crystal	symmetry	system	functional	remark	result
In-Ga-Zn oxide (amorphous, 4:1:1 metal atomic ratio)	-	O atom (bonded to 2 In and 1 Ga; 3.69 Å from the defect) at interstitial H (charge -1; as a hydroxyl; nearest metals Zn at 2.5 Å, In at 2.5 Å, In at 2.7 Å, In at 2.8 Å and In at 3.0 Å)	HSE06 on r²SCAN geometries	such values missed their lab check; a learned potential made the glass; metals trap two of the electrons, and in HSE06 such forms are almost never as stable as charge +1; includes a lasting rearrangement of the glass	¹⁷O quadrupolar coupling constant C_Q 3.28 MHz
gas-phase dissociative ionization e⁻ + SeMe(NHtBu) → Se(NHtBu) + CH3⁺ + 2 e⁻	-	-	CCSD(T)//ωB97X-D3(BJ)	not checked against measurements	thermochemical threshold E_th(0 K) 12.10 eV
F in-diffusion saddle point for the Si termination of NiSi2(111)	-	the most weakly bound atom of an adsorbed layer of 9.8 F atoms/nm² (5 per cell), with the others left on the surface, between its most stable site on the surface and that up to 2.58 Å deep	rev-vdW-DF2	the saddle leads to a state with another adatom moved	Δz of F from the topmost clean-surface atoms (positive outward) -0.20 Å; closest fluorine–silicon contact distance 1.74 Å; shortest distance from this fluorine atom to another fluorine atom of the layer 2.52 Å; atoms-in-molecules (AIM) charge of fluorine -0.87 e
anation of aqueous [FeBr(H2O)5]²⁺ by Br⁻ yielding [FeBr2(H2O)4]⁺ + H2O	-	-	PBE0-D3(BJ)/SMD//B3LYP-D4 with 12 explicit outer waters	the same calculation in ωB97M-V/SMD missed its lab check; the method's mean absolute error on like measurements is 3.3 log units	decadic logarithm of the complexation constant at 25 °C -1.1
monoclinic HfO2	P21/c	S on O's site next to W on Hf's site, charge -1, spin 3/2, on the O site with 3 Hf at a mean 2.08 Å, about C1 symmetry, nucleus: S with 1 W at 2.29 Å and 2 Hf at 2.40 to 2.49 Å, part of the defect, 2.29 Å from the atom with the most spin	DD-PBE0 on HSE06 geometries	the isotropic part lacks core polarization	isotropic ³³S hyperfine constant -3.66 MHz; ³³S anisotropic hf interaction constant b (A_parallel = a_iso + 2b) -0.99 MHz
electron-induced charge-separating dissociation of the isolated WOCl4(THF) complex into WOCl4⁻ and THF⁺, with the electron scattered	-	thf: tetrahydrofuran	B2GP-PLYP-D3(BJ)//ωB97X-D3(BJ)	not checked against measurements	thermochemical threshold E_th(0 K) 6.83 eV
octafluorocyclobutane adsorbed on a free monolayer of WS2	-	coverage 0.72 per nm², intact	r²SCAN+rVV10	not checked against measurements	adsorption energy (negative if bound) -0.34 eV
aqueous [Y(C2H4NO2)2(H2O)4]⁺ ion	-	dodecahedral, singlet, ligand bound by 2 amine N and 2 carboxyl O; ligand, in any protonation state: glycinate	B3LYP-D4/C-PCM with no outer waters	-	highest harmonic vibrational frequency 3841 cm⁻¹
CHCHCCCHCHC* dissociation into CCHCHCC* and C2H2* on Ir(100)	-	-	r²SCAN+rVV10//rev-vdW-DF2	the same calculation in rev-vdW-DF2 missed its lab check	transition-state energy relative to the adsorbed reactant 1.39 eV
HZO	Cmmm	Be_Zr defect	DFT (r2SCAN)	-	minimum Be–O interatomic distance in charge state +3 1.56 Å; beryllium displacement from the lattice site in the +3 charge state 1.31 Å; minimum Be–O interatomic distance in charge state +2 1.61 Å; beryllium displacement from the lattice site in the +2 charge state 0.94 Å; minimum Be–O interatomic distance in charge state -1 1.58 Å; beryllium displacement from the lattice site in the -1 charge state 1.07 Å
TaH2Cp2 adsorbed on N-terminated ε-TaN(10-11)	-	-	optB88-vdW//rev-vdW-DF2	the same calculation in rev-vdW-DF2 missed its lab check; an adsorbate's ring lies on the surface, and has nearly left its metal	E_form (ref. Ta(s), CH4(g), H2(g)) 7.00 eV
clean Cu(110)	-	ordered monolayer of the amine C4H11N (R-NH2 → RNH2*, R = butyl), 4.46 molecules per nm², 2 per cell	rev-vdW-DF2	not checked against measurements; a thicker slab binds a little more weakly	SAM formation energy per molecule vs the unfunctionalized surface and gas-phase precursor (negative if exothermic) -1.04 eV; monolayer formation energy per unit area from the uncoated surface and the gas (negative if favourable) -4.6 eV/nm²
gas-phase protolytic ligand exchange between ZrF4 and HN(CH3)2 forming Zr(N(CH3)2)F3 and HF	-	-	r²SCAN-D4//ωB97X-D3(BJ)	the same calculation in ωB97M-V missed its lab check on activation energies; the saddle lies below the separated products	enthalpy of activation at 298 K (singlet pathway, from separated reactants) 74.0 kJ/mol
orthorhombic AlZr	Cmcm	O at a vacancy of Al near Al on Zr's site	DFT (r2SCAN)	may depend on the cell's size	relaxation volume in a 192-site supercell -13.8 Å3; d_min(defect–Zr) 2.09 Å
a shorted capacitor of wurtzite AlN (0001) between TaC(110) electrodes	-	8 cation planes thick, rock-salt TaC strained to fit the film, abrupt single-domain model, at the interface that the polarization points away from	r²SCAN+rVV10	not checked against measurements; an electrode reconstructed	number of contacts per unit area between film Al and electrode Ta atoms 14.4 per nm²; minimum d(Al–Ta) across the interface (film Al, electrode Ta) 2.72 Å; average length of interfacial contacts between Al atoms of the film and Ta atoms of the electrode 3.09 Å
rutile germanium dioxide	-	Si_Ge-Sb_Ge complex, charge +1, C2v symmetry, atom: the defect's Si, with 6 O as neighbours	DFT (r2SCAN)	-	highest single-atom vibrational wavenumber with all other atoms frozen 594 cm⁻¹; second-highest vibrational wavenumber from the single-atom partial Hessian (all other atoms frozen) 496 cm⁻¹; Einstein wavenumber along the softest principal axis (all other atoms fixed) 389 cm⁻¹